DFT results

gaseous [NbCl5]2, name: niobium pentachloride dimer by ωB97M-V//ωB97X-D3(BJ) → ΔE for cation relaxation from the neutral equilibrium structure -1.25 eV, ΔE_relax (anion, neutral geometry → anion geometry) -0.46 eV
corundum (Al2O3), C_Al, charge -1, atom: Al with 6 O at 1.87 to 2.18 Å and 1 C at 2.10 Å, 2.1 Å from the defect by DFT (r2SCAN) → ground-state q_Bader(Al) 2.50 e, Bader charge difference Δq of Al (defective minus pristine crystal) -0.01 e
h-BN [P6_3/mmc], V_B-H_i complex, at the measured lattice, charge -1, spin 1/2, about C2v symmetry, nucleus: N with 3 B at 1.44 to 1.48 Å, 2.46 Å from the atom with the most spin, mean of 2 alike by hybrid DFT (HSE06) → ¹⁴N principal hyperfine coupling constant (smallest in magnitude) 6.60 MHz, nitrogen-14 hyperfine interaction tensor eigenvalue with the middle absolute value 6.62 MHz, largest-magnitude principal component of the nitrogen-14 hyperfine interaction 10.9 MHz, core-polarization contribution to the ¹⁴N isotropic hyperfine coupling constant -1.20 MHz
an adlayer of SiH on Ru/Si-terminated CsCl-type RuSi(110), 0.97 nm² cell by rev-vdW-DF2 (remark: the surface itself rearranges) → work function for an areal density of 14.4 adsorbates per nm² 4.51 eV, mean atoms-in-molecules (Bader) net charge per adsorbate at 14.4 per square nanometre 0.31 e, work function for an areal density of 16.5 adsorbates per nm² 4.33 eV, mean atoms-in-molecules (Bader) net charge per adsorbate at 16.5 per square nanometre 0.32 e
gas-phase reaction MoOCl4 + Si(OH)(OSiH3)3 → Mo(OSi(OSiH3)3)(OH)Cl4, second reactant: a molecular model of a lone silanol; surface modeled: silica by r²SCAN-D4//ωB97X-D3(BJ) (ωB97X-V for some structures) (remark: not checked against measurements) → ΔH‡ (298 K, singlet path, vs. separated reactants) 65.1 kJ/mol
amorphous Si3N4 surface with 4.3 NH2 nm⁻² and 4.3 NH nm⁻², WCl5 adsorbed on a full inhibitor layer of acetylacetone (enol) (bound by Hacac + NH2* → C5H7O2* + NH3; 3.4 per nm²), in-plane cell area 1.16 nm² by transition-state theory on rev-vdW-DF2//r²SCAN+rVV10 (remark: not checked against measurements; one patch of a glass that a learned potential made; the slab has a lower form; with estimated vibrations) → molecular desorption activation energy from the local Arrhenius slope at 400 °C 1.55 eV, log10 of the molecular desorption rate constant in s⁻¹ at 250 °C 4.0, log10 of the molecular desorption rate constant in s⁻¹ at 400 °C 7.3, log10 of the molecular desorption rate constant in s⁻¹ at 550 °C 9.4
O2 interstitial in melt-quenched amorphous InGaZnO4 (quench rate: 270 K/ps), void-edge site that at charge 0 holds triplet O2 bound end-on to In, O–In = 2.57 Å, distal O not bonded to a metal, Fermi energy at the conduction band bottom, O2 gas as reference by hybrid DFT (HSE06) (remark: a learned potential made the glass; not checked against measurements, and a related check on crystals missed; without dispersion; one site in one model) → defect formation energy, q = 0 0.52 eV, defect formation energy, q = -1 -0.25 eV, defect formation energy, q = -2 -0.52 eV
gas-phase ion-pair formation e⁻ + SiMe2(OEt)2 → SiMe(OEt)2⁺ + CH3⁻ + e⁻ by PBE0-D3(BJ)//ωB97X-D3(BJ) (remark: not checked against measurements) → thermochemical onset at 0 K 9.79 eV
CHC* → CH* + C* on Si-terminated NbSi2(10-12) by r²SCAN+rVV10//rev-vdW-DF2 (remark: not checked against measurements) → reaction energy relative to isolated adsorbed species, without coadsorbate interactions 0.43 eV
monoclinic ZrO2, La_Zr, charge +2, spin 3/2, about C1 symmetry, nucleus: O with 3 Zr at 2.09 to 2.27 Å and 1 O at 2.31 Å, 5.33 Å from the atom with the most spin by hybrid DFT (HSE06) (remark: a lower, rearranged state exists) → site-projected net spin of p character (PAW sphere) 0.361 electrons
an isolated pair of neutral K and Fe atoms, lowest electronic state found by scalar-relativistic r²SCAN → E(HOMO) at a distance of 0.5 Å -2.09 eV, E(HOMO) at a distance of 0.6 Å -3.83 eV, E(HOMO) at a distance of 0.7 Å -4.03 eV, E(HOMO) at a distance of 0.8 Å -4.38 eV, E(HOMO) at a distance of 0.9 Å -5.75 eV, E(HOMO) at a distance of 1 Å -5.30 eV
gas-phase dissociation Co(OMe)⁺ → Co⁺ + OCH3 by ωB97M-V//ωB97X-D3(BJ) (remark: not checked against measurements) → dissociation energy D_0 2.67 eV
AlCo [Pm-3m], F_i, energetically preferred site, F with 2 Al and 2 Co neighbors, HF as the F source, H2 released by PBEsol on rescaled r²SCAN geometries (remark: not checked against measurements; run without spin, though r2SCAN would give the crystal moments) → solution energy without ZPE correction 4.09 eV, ZPE-corrected solution energy (ZPE from r2SCAN) 4.05 eV
CuAu-I ordered InGaAs2 [P-4m2], Li migration by the interstitial mechanism, an ordered alloy, path: the lowest for long-range travel within one plane, charge +1 by DFT (r2SCAN) (remark: not checked against measurements) → migration energy ΔEm 0.52 eV
one Cr atom on free-standing monolayer 1T-HfS2 with one S vacancy in the upper face by rev-vdW-DF2 on r²SCAN+rVV10 geometries (remark: the same calculation in r2SCAN+rVV10 missed its lab check) → binding energy at the global-minimum site with respect to the free atom, positive if bound 2.45 eV, relative energy of the permeation transition state (reference: isolated atom) -0.59 eV, energy at the most stable site relative to an adatom on the pristine sheet 0.20 eV, energy change from an adatom on the pristine sheet to the transition state for crossing the sheet 2.07 eV
substitutional P on the Al site at the Σ5(310)[001] symmetric tilt grain boundary of CsCl-type RuAl, solute coverage 3.55 atoms/nm² by PBEsol + Landauer transport (remark: the same calculation in r2SCAN missed its lab check on pure metals' clean boundaries; may not be converged) → ΔγGB (specific resistance change from the clean GB) 0.26 fΩ m², RA 2.50 fΩ m², R̄ 76.7 %, Landauer conductance per unit cross-sectional area 0.3063 ×10¹⁵ S/m²
CH3N(CH2)CH3 on the Al/Rh-terminated (110) surface of RhAl by optB88-vdW//rev-vdW-DF2 (remark: the same calculation in rev-vdW-DF2 missed its lab check) → ΔE_form with CH4, NH3 and H2 gases as the energy reference 2.03 eV
monolayer puckered GeSe (free-standing) containing Se_Ge by rev-vdW-DF2 (remark: a carrier spreads over the cell; an unsure charge correction; such values missed their lab check) → transition level ε(-/2-) measured from the VBM 0.93 eV, transition level ε(-/2-) measured down from the CBM 0.26 eV, absolute (-1/-2) transition level (vacuum level = 0) -3.79 eV
Al3Sc [Pm-3m], Cu on Sc's site by LAK + defect scattering theory (remark: not checked against measurements) → residual resistivity increase per at.% of defects, dilute limit 16.7 μΩ cm per at.%
gaseous CHF2Cl, name: chlorodifluoromethane by binary-encounter-Bethe (BEB) theory on Hartree-Fock orbitals with an ωB97M-V threshold (remark: not checked against measurements) → σ_ion (total, electron impact, 200 eV) 5.65 Å², σ_ion (total, electron impact, 500 eV) 3.57 Å², σ_ion (total, electron impact, 1000 eV) 2.23 Å²
Rh_5 cluster adsorbed on Ti(0001), most stable configuration found, no reaction with the surface by DFT-PBEsol (remark: the same calculation in r2SCAN+rVV10 missed its lab check; a larger cell may hold a lower, longer shape; the program warned about an electronic state; the slab's magnetism may be an artefact) → E_form per atom (vs. bulk metal) -0.93 eV, binding energy per atom relative to free atoms (positive = bound) 7.61 eV, energy required to break up into separate 3- and 2-atom clusters on the surface -0.01 eV
Co/Si-terminated CoSi2(110) with one Co atom 1.9 Å below the surface replaced by B by rev-vdW-DF2 → vertical position of B above the clean surface's outermost atoms -1.93 Å, B offset from the lattice site 0.01 Å, nearest B–Si separation 2.26 Å, QTAIM charge of B -1.41 e, maximum relaxation distance of any host atom 0.13 Å
third transition state in the aqueous cleavage of the Ge-Cl bond of Ge(OH)3-Cl by OH⁻, 3 further explicit waters, etchant at 1 mol/L, associative path; at this point: Ge-Cl breaks and 2 H transfers by ωB97M-V/SMD//B3LYP-D4 → Ge(central)–Cl(leaving) Wiberg index 0.57, IAO-derived charge of the germanium center 1.61 e, IAO atomic charge on the departing Cl atom -0.55 e
(0001) facet of hexagonal La2O3 bearing 10.0 hydroxyl (OH) groups per square nanometer, reaction aniline → NHPh* + H* (by N-H scission), surface cell area 1.20 nm², p = 10 Pa by transition-state theory on ωB97M-V//r²SCAN+rVV10 (remark: r2SCAN+rVV10 missed its lab check on sticking probabilities; includes a rearrangement of the surface; the slab has a lower form; the surface has many forms, and lower ones may exist; with estimated vibrations) → base-10 logarithm of the unimolecular rate constant from the adsorbed state in s⁻¹ at 250 °C 8.6
rutile TiO2 with 1 In for Ti and 1 Ta for Ti in 8 formula units, lowest arrangement found, stress-free, space group P1 by r²SCAN+rVV10 (remark: not checked against measurements; functionals give different space groups) → normalised weight w_O at the valence band edge 0.98, Ti contribution to the conduction band minimum 0.92, O contribution to the conduction band minimum 0.05
RP-phase Ca3Zr2O7, (001) film at +2% biaxial strain, space group Cmc21, the ideal Ruddlesden-Popper cell's axes a ≤ b, single domain at 0 K and fixed strain by DFT-PBEsol (remark: not checked against measurements; the cell is polar, so this may be a frozen ferroelectric's response) → isotropic average of the static dielectric tensor 31.5, static dielectric constant εs normal to the film plane 21.3, εa(0) 36.6, total (electronic + ionic) dielectric constant along b 36.6, static dielectric tensor component εcc 21.3
AlH(CH3)Cl adsorbed on Al/Ir-terminated IrAl(110) by RPBE//rev-vdW-DF2 (remark: the same calculation in rev-vdW-DF2 missed its lab check; a bond is so stretched that an adsorbate may be little more than its pieces) → adsorption energy, with more negative values meaning stronger binding -2.31 eV, ΔEf [Al(s), CH4(g), HCl(g), H2(g) reference] -2.30 eV
gaseous IrCl(PF3)2, name: chlorobis(trifluorophosphine)iridium by binary-encounter-Bethe (BEB) theory on Hartree-Fock orbitals with an ωB97M-V threshold (remark: not checked against measurements; Hartree-Fock's electronic state may differ from DFT's) → maximum of the total ionization cross section σ_ion(E) for electron collisions 17.5 Å², electron energy E_max at peak ionization cross section 97 eV
substitutional N at the O site in a-InGaZnO with In:Ga:Zn = 2:1:2, original local environment of the O site: 1 Ga at 1.94 Å, 2 Zn at 1.98 and 1.99 Å, 1 In at 2.22 Å by DFT (r2SCAN) (remark: a learned potential made the glass; not checked against measurements, and a related check on crystals missed; one site in one model; includes a lasting rearrangement of the glass) → transition level ε(+/-) measured from the VBM 0.79 eV
reaction InCl2(OH)(g) + e⁻ → InCl2⁻(g) + OH(g) by PBE0-D3(BJ)//ωB97X-D3(BJ) (remark: not checked against measurements) → thermochemical onset at 0 K 0.10 eV
pair of neutral Al and Hg atoms in vacuum, unrestricted formalism, lowest electronic state obtained by scalar-relativistic r²SCAN → number of excess majority-spin electrons at a distance of 0.25 Å 1, number of excess majority-spin electrons at a distance of 0.3 Å 1, number of excess majority-spin electrons at a distance of 0.35 Å 1, number of excess majority-spin electrons at a distance of 0.4 Å 1, number of excess majority-spin electrons at a distance of 0.45 Å 1, number of excess majority-spin electrons at a distance of 0.5 Å 1
indium gallium oxide (amorphous, 3 In per 1 Ga), In atom (bonded to 6 O at 2.07 to 2.35 Å), pristine structure from quench run 4 by DFT (r2SCAN) (remark: such values missed their lab check, which had only other elements; a learned potential made the glass) → ¹¹⁵In nuclear quadrupole coupling constant (C_Q) 68 MHz, quadrupolar asymmetry 0.84